compound  symmetry  functional  modulus of elasticity in shear [GPa]  modulus of elasticity in tension [GPa]  lab value
HfGeSe  No. 129  DFT-PBE  72  176  -
NaLuCr₂O₈  No. 119  DFT-r2SCAN  38  100  -
rock-salt HfN  No. 225  DFT-r2SCAN  164.3  413  shear modulus 174 GPa (rock salt), Young's modulus 420 GPa (ceramic, 298 K, stoichiometric, porosity unknown)
Cr2MnSb3  P63/mcm  DFT-r2SCAN  38  96  -
NbBe₃  No. 166  DFT-r2SCAN  136  316  -
Zn3SiAs2Te2  P-4m2  r2SCAN+rVV10  33  85  -
PrSi₂  No. 141  DFT-PBE  26  70  -
Ta₃Mo₂C₄  No. 166  DFT-r2SCAN  167.3  426  -
MnO₂  No. 61  r2SCAN+U  122  307  -
CsTl₃Te₄  No. 97  r2SCAN+rVV10  12  31  -
GdYMg2Au4  P4/mmm  DFT-r2SCAN  12  35  -
HfCrGe  No. 139  DFT-r2SCAN  88  215  -